Ga2S3 (gallium(III) sulfide), Co_Ga (6-fold site) in a sheet, 1 in every 16 substituted
functional: SG4
conduction band minimum below the vacuum level: 4.86 eV

SrCaGe (P4/nmm), (1 0 0) facet, film thickness 22.0 Å
functional: HSE06
conduction band minimum below the vacuum level: 2.41 eV

SnGeBi4Te8, Sb_Bi (site 1 of 2) in a sheet, dopant: Sb, 12.5%
functional: LDA
conduction band minimum below the vacuum level: 4.32 eV

Mg3N2 (P63/mmc), (10-10) surface, 6.0 Å film
functional: LDA
conduction band minimum below the vacuum level: 3.11 eV

Rb3CoH6 (Fm-3m), (1 1 0) facet, film thickness 6.0 Å
functional: r2SCAN+rVV10
conduction band minimum below the vacuum level: 1.03 eV

Pb4S2SeTe (R-3m), (10-10) surface, 5.0 Å film
functional: PBEsol
conduction band minimum below the vacuum level: 4.04 eV

In2S (indium(I) sulfide) (P31m), (10-10) facet, film thickness 22.8 Å
functional: r2SCAN
conduction band minimum below the vacuum level: 3.59 eV

Ge3SSeTe (Cm), (010) surface, 4.0 Å film
functional: LDA
conduction band minimum below the vacuum level: 4.18 eV